Within HSE06, rhombohedral CsInO2 [R-3m, rhombohedral] is found to have a calculated band gap of 3.61 eV. Within r²SCAN with spin-orbit coupling, Sb4Te3Se3 [Cm] is found to have a spin splitting at the top of the valence band with the r2SCAN meta-GGA of 21 meV, a Rashba spin-orbit coupling strength at the top of the valence band in r2SCAN of 1.38 eV Å, a uniaxial share of the spin texture around the valence band maximum, calculated with r2SCAN of 76 %, an overall uniaxial spin fraction at the valence band maximum in r²SCAN of 75 % and a CBM spin splitting (r2SCAN) of 49 meV. Within r²SCAN+rVV10, averaged at 300 K, Ba2BiI [R-3m] is found to have an average effective mass of holes of 1.83 mₑ. trigonal Ra2PdZrO6 [P-3m1, trigonal] was studied in r2SCAN, where its heat of formation equals -2.44 eV/atom. Within r²SCAN+rVV10 with independent particles and HSE06's gap, where absorption reaches 1 per μm, SiBr2Cl4 [C2] (gap: HSE06, wavelength: 366, thickness: 500) is found to have an optical absorption edge taken at α = 1 μm⁻¹ of 2.02 eV. Within r2SCAN, rhombohedral Li9Y [R-3m, rhombohedral] is found to have a highest Γ-point phonon frequency without LO–TO splitting of 318 cm⁻¹, a lowest optical phonon frequency of 30 cm⁻¹ and a frequency of Y vibrating in phase with its periodic images of 54 cm⁻¹. cubic rubidium hexabromotitanate(IV) [Fm-3m, cubic] was studied in r²SCAN+rVV10, where its net magnetic moment μ equals 0.00 μ_B/atom. Within r2SCAN, ScRu3C [Pm-3m] is found to have a width of the spectral range with hyperbolic behavior of 0.00 eV, a CIE 1976 a,b chroma of 7, a perceptual lightness L* of 75, a color coordinate a* of 0.00, a colour coordinate b* of -7 and a lowest plasma energy Ep over electric-field directions of 4.36 eV.